a-In-Zn-O (cation ratio In:Zn = 5:1), O atom (of a hydroxyl; neighbours In at 2.16 Å (which has 6 O), In at 2.25 Å (5 O); H at 0.981 Å; 0.98 Å from the defect) at interstitial H (charge +1; as a hydroxyl; nearest metals In at 2.6 Å, In at 2.6 Å, In at 2.6 Å, In at 2.8 Å and In at 3.4 Å) by LAK with a full core hole on r2SCAN geometries (remark: such values missed their lab check; a learned potential made the glass) => defect-induced shift of the same atom's O K-edge onset 2.27 eV, centre-of-gravity shift of the O K-edge absorption spectrum with respect to the same atom in the defect-free cell 1.36 eV
hafnium zirconate (space group Pc, no. 7), complex of a substitutional F impurity at the O site and a substitutional Y impurity at the Hf site, ordered alloy, lowest-energy configuration for each charge state by r²SCAN (remark: not checked against measurements) => algebraically smallest eigenvalue of P_ij, the elastic dipole tensor, in the -2 charge state with E_F at the valence-band edge (positive if the crystal expands) 7.1 eV, elastic dipole tensor, middle principal component, q = -2, E_F at VBM, positive if the defect expands the lattice 15.8 eV, most positive principal value of the elastic dipole tensor for charge state -2, Fermi level pinned at the VBM (positive for an expansive defect) 24.7 eV